| Crystal | System | Method | Remark | E(0/-1) − E_V in terms of the 4H-SiC valence band edge [eV] | E(-1/-2) − E_V in terms of the 4H-SiC valence band edge [eV] |
|---|---|---|---|---|---|
| C vacancy near the SiO2 interface on both polar faces of 4H-SiC (model 3) | 5.8 Å into the 4H-SiC from interface 2, the C face, (000-1), of 4H-SiC against SiO2, at a site bonded to 4 Si | r2SCAN meta-GGA | one site in one model; a metastable level in HSE06; the same calculation in HSE06 missed its lab check | 2.32 | 2.34 |